Q: What does r2SCAN meta-GGA give for BaAl2TeO6 [#15]?
A: The elastic modulus c44 is 37.2 GPa, the elastic modulus c55 is 51.5 GPa, the elastic modulus c66 is 62.3 GPa, the elastic modulus c15 is 18.7 GPa, the elastic modulus c25 is -3.4 GPa and the elastic modulus c35 is 26.1 GPa.

Q: What does r2SCAN meta-GGA give for BaAgZnAs2 [#119]?
A: The elastic modulus c11 is 101 GPa, the elastic modulus c12 is 31.0 GPa, the elastic modulus c13 is 45.6 GPa, the elastic modulus c33 is 56.6 GPa, the elastic modulus c44 is 17.4 GPa and the elastic modulus c66 is 19.9 GPa.

Task: estimate the r²SCAN+rVV10 result for Sr11Cd6Sb12 [#12].
Answer: elastic modulus c11 73.0 GPa, elastic modulus c12 26.1 GPa, elastic modulus c13 17.9 GPa, elastic modulus c22 87.4 GPa, elastic modulus c23 18.5 GPa and elastic modulus c33 69.9 GPa

Task: estimate the r2SCAN meta-GGA result for KLiZnO2 [#12].
Answer: elastic modulus c46 1.0 GPa